First-principles data

Calculations on Cs2HgI2Br2 [#11] with r2SCAN+rVV10 yield a Hg-site V_zz of -10.1 ×10²¹ V/m², a quadrupole asymmetry parameter for mercury of 0.63, a magnitude of the Hg quadrupole coupling constant of 94.4 MHz and a Hg NQR frequency ν_NQR (highest line) of 50.2 MHz.
Calculations on La2Ir2Ga [#15] with r2SCAN meta-GGA yield an Ir-site V_zz of 37.8 ×10²¹ V/m² and a quadrupole asymmetry parameter for iridium of 0.72.
Calculations on LiHgSnI3 [#11] with r2SCAN+rVV10 yield a Hg-site V_zz of -1.55 ×10²¹ V/m² and a quadrupole asymmetry parameter for mercury of 0.68.
With r2SCAN meta-GGA, we obtain for Zr3NiPdAuZn3 [#174] an Au-site V_zz of 16.5 ×10²¹ V/m², a quadrupole asymmetry parameter for gold of 0.00, a magnitude of the Au quadrupole coupling constant of 218 MHz and an Au NQR frequency ν_NQR (highest line) of 109 MHz.
Calculations on La5Pt2Al3 [Cmcm] with r2SCAN meta-GGA yield a Pt-site V_zz of 46.4 ×10²¹ V/m² and a quadrupole asymmetry parameter for platinum of 0.04.
Calculations on Zr4RhIr [I422] with r2SCAN meta-GGA yield an Ir-site V_zz of -16.4 ×10²¹ V/m², a quadrupole asymmetry parameter for iridium of 0.00, a magnitude of the Ir quadrupole coupling constant of 324 MHz and an Ir NQR frequency ν_NQR (highest line) of 162 MHz.
Calculations on Fe2Pt [#12] with r2SCAN meta-GGA yield a Pt-site V_zz of -4.06 ×10²¹ V/m² and a quadrupole asymmetry parameter for platinum of 0.02.
Calculations on Cs2AgF6 [#139] with r2SCAN meta-GGA yield a Cs-site V_zz of 1.67 ×10²¹ V/m², a magnitude of the Cs quadrupole coupling constant of 0.138 MHz, a Cs NQR frequency ν_NQR (highest line) of 0.030 MHz and an Ag-site V_zz of -18.9 ×10²¹ V/m².
Calculations on NiPtAu [#107] with r2SCAN meta-GGA yield an Au-site V_zz of 0.99 ×10²¹ V/m², a quadrupole asymmetry parameter for gold of 0.00, a magnitude of the Au quadrupole coupling constant of 13.1 MHz and an Au NQR frequency ν_NQR (highest line) of 6.55 MHz.
Calculations on YScPdPt [#38] with r2SCAN meta-GGA yield a Pt-site V_zz of 16.3 ×10²¹ V/m² and a quadrupole asymmetry parameter for platinum of 0.49.
Calculations on Y2Cu2Au [#12] with r2SCAN meta-GGA yield an Au-site V_zz of -18.3 ×10²¹ V/m², a quadrupole asymmetry parameter for gold of 0.89, a magnitude of the Au quadrupole coupling constant of 242 MHz and an Au NQR frequency ν_NQR (highest line) of 136 MHz.
With r2SCAN meta-GGA, we obtain for NbIrGe [#62] an Ir-site V_zz of 2.57 ×10²¹ V/m² and a quadrupole asymmetry parameter for iridium of 0.66.
With r2SCAN meta-GGA, we obtain for Zr4Ir [#87] an Ir-site V_zz of 9.89 ×10²¹ V/m² and a quadrupole asymmetry parameter for iridium of 0.00.
With r2SCAN meta-GGA, we obtain for Pd3PtSn [#62] a Pt-site V_zz of -4.64 ×10²¹ V/m² and a quadrupole asymmetry parameter for platinum of 0.55.
With r2SCAN meta-GGA, we obtain for Ca2PtIn6 [#164] a Pt-site V_zz of -5.08 ×10²¹ V/m² and a quadrupole asymmetry parameter for platinum of 0.00.
With r2SCAN meta-GGA, we obtain for PdCuAgAu [#99] an Au-site V_zz of 3.44 ×10²¹ V/m² and a quadrupole asymmetry parameter for gold of 0.00.
Calculations on Y4Mg3Ir [#123] with r2SCAN meta-GGA yield an Ir-site V_zz of -7.46 ×10²¹ V/m², a quadrupole asymmetry parameter for iridium of 0.00, a magnitude of the Ir quadrupole coupling constant of 147 MHz and an Ir NQR frequency ν_NQR (highest line) of 73.6 MHz.
With r2SCAN meta-GGA, we obtain for La2Co3IrSi4 [P-4m2] an Ir-site V_zz of -4.15 ×10²¹ V/m², a quadrupole asymmetry parameter for iridium of 0.94, a magnitude of the Ir quadrupole coupling constant of 81.8 MHz and an Ir NQR frequency ν_NQR (highest line) of 46.5 MHz.
Calculations on Hg3CdTe4 [P-43m] with r2SCAN+rVV10 yield a Hg-site V_zz of 0.29 ×10²¹ V/m², a quadrupole asymmetry parameter for mercury of 0.00, a magnitude of the Hg quadrupole coupling constant of 2.75 MHz and a Hg NQR frequency ν_NQR (highest line) of 1.37 MHz.
With r2SCAN meta-GGA, we obtain for SrIrPdGa2 [#119] an Ir-site V_zz of 2.81 ×10²¹ V/m² and a quadrupole asymmetry parameter for iridium of 0.00.
Calculations on Y2C [Cmcm] with r2SCAN meta-GGA yield a C-site V_zz of 0.92 ×10²¹ V/m² and a quadrupole asymmetry parameter for carbon of 0.52.
With r2SCAN meta-GGA, we obtain for YPdAuSi2 [#119] a Pd-site V_zz of -0.75 ×10²¹ V/m², a magnitude of the Pd quadrupole coupling constant of 12.0 MHz and a Pd NQR frequency ν_NQR (highest line) of 3.61 MHz.
With r2SCAN meta-GGA, we obtain for La6PdAu2N [#14] an Au-site V_zz of 16.4 ×10²¹ V/m², a quadrupole asymmetry parameter for gold of 0.84, a magnitude of the Au quadrupole coupling constant of 217 MHz and an Au NQR frequency ν_NQR (highest line) of 121 MHz.
With r2SCAN meta-GGA, we obtain for WRuIr2 [#63] an Ir-site V_zz of -8.25 ×10²¹ V/m², a quadrupole asymmetry parameter for iridium of 0.32, a magnitude of the Ir quadrupole coupling constant of 163 MHz and an Ir NQR frequency ν_NQR (highest line) of 82.8 MHz.
With r2SCAN+rVV10, we obtain for K3AuSe13 [P2/c] an Au-site V_zz of 15.7 ×10²¹ V/m², a quadrupole asymmetry parameter for gold of 0.12, a magnitude of the Au quadrupole coupling constant of 208 MHz and an Au NQR frequency ν_NQR (highest line) of 104 MHz.
With r2SCAN meta-GGA, we obtain for La3Ir2Zn9 [#71] an Ir-site V_zz of 25.9 ×10²¹ V/m², a quadrupole asymmetry parameter for iridium of 0.81, a magnitude of the Ir quadrupole coupling constant of 510 MHz and an Ir NQR frequency ν_NQR (highest line) of 282 MHz.
With r2SCAN meta-GGA, we obtain for Ti5AuIn4 [P4/mmm] an Au-site V_zz of -20.0 ×10²¹ V/m², a quadrupole asymmetry parameter for gold of 0.00, a magnitude of the Au quadrupole coupling constant of 265 MHz and an Au NQR frequency ν_NQR (highest line) of 132 MHz.
Calculations on Ca8Mg2Ir [#12] with r2SCAN meta-GGA yield an Ir-site V_zz of -18.4 ×10²¹ V/m² and a quadrupole asymmetry parameter for iridium of 0.11.
With r2SCAN meta-GGA, we obtain for Pt2MnSi [Cmcm] a Pt-site V_zz of 15.0 ×10²¹ V/m² and a quadrupole asymmetry parameter for platinum of 0.30.
With r2SCAN meta-GGA, we obtain for Y3RhPt2InSn2 [#38] a Pt-site V_zz of 42.5 ×10²¹ V/m² and a quadrupole asymmetry parameter for platinum of 0.12.
With r2SCAN meta-GGA, we obtain for SrIrAs2 [#63] an Ir-site V_zz of -11.1 ×10²¹ V/m² and a quadrupole asymmetry parameter for iridium of 0.52.
With r2SCAN meta-GGA, we obtain for Pb2Hg4O(NO3)6 [#227] a N-site V_zz of -0.32 ×10²¹ V/m², a quadrupole asymmetry parameter for nitrogen of 0.79, a magnitude of the N quadrupole coupling constant of 0.158 MHz and a N NQR frequency ν_NQR (highest line) of 0.149 MHz.